With MVS, we obtain for monoclinic AuCdAlTe3 in #8 (remark: doubtful) a hole effective mass (harmonic mean over directions) of 0.320 m_e.
Calculations on orthorhombic RbTe in #55 with LDA yield a hole effective mass (harmonic mean over directions) of 0.544 m_e.
With r²SCAN+rVV10, we obtain for monoclinic CaSnI4 in #12 a hole effective mass (harmonic mean over directions) of 0.658 m_e, a polycrystalline shear modulus in the Voigt-Reuss-Hill approximation of 7.55 GPa, an aggregate Young's modulus Y (VRH) of 19.23 GPa and a Poisson's ratio (Hill) of 0.274.
With r²SCAN, we obtain for rhombohedral YTaNi2Sn2 in #160 a hole effective mass (harmonic mean over directions) of 0.662 m_e.
With r²SCAN+D3(BJ), we obtain for orthorhombic GeH3Cl in #36 (remark: doubtful) a hole effective mass (harmonic mean over directions) of 1.422 m_e.
Calculations on C10H10O4Se2 in P-1 with r²SCAN+rVV10 yield a hole effective mass (harmonic mean over directions) of 1.464 m_e.
Calculations on CrVO4-type InVO4 with r²SCAN yield a hole effective mass (harmonic mean over directions) of 1.430 m_e.
With HSE06, we obtain for tetragonal ordered CaHf0.5Ti0.5O3 in #87 (pressurized to 1.5 GPa) (remark: doubtful) a hole effective mass (harmonic mean over directions) of 0.730 m_e.
Calculations on tetragonal Zr2N2O in #139 with PBEsol (remark: doubtful) yield a hole effective mass (harmonic mean over directions) of 0.743 m_e.
Calculations on rhombohedral KYS2 in #166 (in the unit cell of KLaS2) with TASK yield a hole effective mass (harmonic mean over directions) of 2.464 m_e.
With r²SCAN, we obtain for monoclinic BeAs2 in #15 ((001) plane strained biaxially by +1.6%) a hole effective mass (harmonic mean over directions) of 0.189 m_e, an energy difference ΔE with respect to the unstrained lattice of 4.239 meV/atom and a mean biaxial stress (tension positive) of 2.214 GPa.
Calculations on scheelite-type YVO4 (+2.4% (100) biaxial strain, out-of-plane dimension fixed) with OFR2 yield a hole effective mass (harmonic mean over directions) of 2.463 m_e.
With r²SCAN+D3(BJ), we obtain for cubic SnH4 in #217 (remark: doubtful) a hole effective mass (harmonic mean over directions) of 0.926 m_e.
Calculations on orthorhombic ScOBr in #59 with HLE17 (remark: doubtful) yield a hole effective mass (harmonic mean over directions) of 2.104 m_e.
With HSE06, we obtain for Ca2TeF2 in P-3m1 (-0.5% biaxial strain in the (11-20) plane) (remark: doubtful) a hole effective mass (harmonic mean over directions) of 0.597 m_e.
With rVV10, we obtain for C6H12N3OP in R3m (at 4 GPa) a hole effective mass (harmonic mean over directions) of 1.939 m_e.